Computed values

When hexagonal AgSrAs in No. 194 (under uniaxial strain of -1.2% in the [1-100] direction) is calculated with LDA, the minimum optical phonon frequency ω_min at the Γ point (imaginary modes negative) is 46.94 cm⁻¹.
We ran PBEsol on orthorhombic SnGeO4 in No. 31 (under uniaxial strain of +3% in the [100] direction) and found that its a-axis lattice constant is 3.158 Å, its b lattice parameter is 9.132 Å, its cell parameter along the c axis is 4.531 Å, its ρ_calc is 6.489 g/cm^3, its average nearest-neighbor distance ⟨d_NN⟩ is 1.941 Å and its d_min(Ge–first shell) is 1.861 Å.